DFT results

Crystal; System; Method; Remark; Δn_s in the atomic sphere relative to the same atom without the defect
InGaZnO₄ (amorphous, quench rate = 270 K/ps); "In atom (with a share of the trapped electrons; neighbours O at 2.12, 2.17, 2.24 and 2.29 Å; nearest metal Zn at 2.60 Å; 1.85 Å from the defect) at an O vacancy (charge 0; the missing O was bonded to 2 In, 1 Ga and 1 Zn; nearest metals Zn at 1.8 Å, In at 1.9 Å, In at 2.7 Å, Ga at 3.3 Å and Ga at 3.5 Å)"; DFT-r2SCAN; "a learned potential made the glass; includes a lasting rearrangement of the glass"; 0.16
amorphous In-Ga-Zn oxide (In:Ga:Zn = 1:1:2); "In atom (with a share of the trapped electrons; neighbours O at 2.11, 2.15, 2.42 and 2.63 Å; nearest metal Zn at 2.56 Å; 1.63 Å from the defect) at an O vacancy (charge 0; the missing O was bonded to 1 In and 3 Zn; nearest metals In at 1.6 Å, Zn at 1.8 Å, Zn at 2.3 Å, Zn at 2.4 Å and Ga at 3.6 Å)"; DFT-r2SCAN; a learned potential made the glass; 0.20